Calculated properties

We ran DFT-PBEsol on Co_B in cubic boron arsenide [No. 216] (defect charge -1, spin magnetic moment 3 μ_B) (remark: its small supercell probably lowers the symmetry; from a small supercell, whose images affect the defect strongly) and found that its on-site force constant of Co (softest direction) is 18.3 eV/Å², its on-site force constant of Co (intermediate direction) is 18.3 eV/Å² and its on-site force constant of Co (stiffest direction) is 18.6 eV/Å². We ran DFT-HSE06 on Co_In in zinc-blende indium phosphide (defect charge -1, spin magnetic moment 3 μ_B) and found that its on-site force constant of Co (in any direction) is 8.0 eV/Å².